Task: estimate the DFT (r2SCAN) result for NaNp2F9 (Pnma).
Answer: modulus of rigidity (G) 34.2 GPa, Young's modulus of elasticity 89.6 GPa, Poisson's ratio σ 0.31, mass density 6.67 g/cm³, bulk modulus (K) 75.8 GPa and universal elastic anisotropy index 1.9

Task: estimate the DFT (r2SCAN) result for Ba3IrAu (P2_1/m).
Answer: closest Ir–Ir contact distance 2.44 angstrom, dNN(Ba–Ir) 3.11 angstrom and dNN(Ba–Au) 3.42 angstrom

Task: estimate the DFT (r2SCAN) result for Ca2(SO3)(SO4) (P-1).
Answer: n-type DOS effective mass 3.1 mₑ, effective conduction band density of states (300 K) 1.4e+20 per cm³, ΔE to next CB 0.16 eV, effective mass of a hole (m*h) 6.2 mₑ, hole DOS effective mass 6.4 mₑ and valence band effective density of states Nv at 300 K 4.1e+20 per cm³

Q: What does r²SCAN+U give for Tl2HgPu3O12 (P-1)?
A: The spontaneous magnetization is 0.072 T.

Task: estimate the DFT (r2SCAN) result for MgPdZn3 (P21/m).
Answer: zz component of the Mg electric-field-gradient tensor in its principal axis system 1.61 ×10²¹ V/m², EFG asymmetry parameter η at the Mg site 0.43, magnitude of CQ(Mg) 7.77 MHz, position of the highest-frequency peak in the magnesium NQR spectrum 2.26 MHz, zz component of the Pd electric-field-gradient tensor in its principal axis system 2.06 ×10²¹ V/m² and EFG asymmetry parameter η at the Pd site 0.66

Q: What does DFT (r2SCAN) give for La2Pt4CuGa3 (P-4m2)?
A: The width of the photon-energy range with hyperbolic dispersion is 0.00 eV and the mean imaginary dielectric constant ε₂ due to interband transitions at wavelengths of 800 to 2500 nm is 42.

Q: What does DFT (r2SCAN) give for UReC2 (Pnma)?
A: The Drude plasma frequency is 1.89 eV, the Fermi-surface rms average of vF is 1.92 ×10⁵ m/s, the ρλ is 30.5 ×10⁻¹⁶ Ω m², the smallest intraband plasma frequency is 1.73 eV, the maximum plasma frequency is 2.03 eV and the ρ × λ (best axis) is 27.9 ×10⁻¹⁶ Ω m².

Task: estimate the r²SCAN+rVV10 result for Cs3Na2PuCl9 (P-3m1).
Answer: formation energy per atom -2.26 eV per atom

Q: What does DFT (r2SCAN) give for Mg2Pt5Cu (I4/mmm)?
A: The elastic constant C11 is 329 GPa, the elastic constant C12 is 96.3 GPa, the elastic constant C13 is 156 GPa, the elastic constant C33 is 249 GPa, the elastic constant C44 is 106 GPa and the elastic constant C66 is 58.1 GPa.

Q: What does DFT (r2SCAN) give for Ag3AuZn (C2/m)?
A: The unscreened Drude plasma energy is 7.49 eV, the minimum principal-axis bare plasma energy ħω_p,min is 7.06 eV, the −ε1/ε2 at 633 nm is 4.4, the opaque-surface solar absorptance α_sol is 14 %, the visible transmittance T_vis at a film thickness of 10 nm is 48 % and the width of the photon-energy range with hyperbolic dispersion is 0.00 eV.

Q: What does DFT (r2SCAN) give for CrAu8 (I4/mmm)?
A: The computed Eg is 0.00 eV.

Q: What does DFT (r2SCAN) give for Li4MgRh3O8 (R-3m)?
A: The zz component of the Mg electric-field-gradient tensor in its principal axis system is 0.40 ×10²¹ V/m², the EFG asymmetry parameter η at the Mg site is 0.00, the magnitude of CQ(Mg) is 1.93 MHz, the position of the highest-frequency peak in the magnesium NQR spectrum is 0.579 MHz, the zz component of the Rh electric-field-gradient tensor in its principal axis system is -4.30 ×10²¹ V/m² and the EFG asymmetry parameter η at the Rh site is 0.70.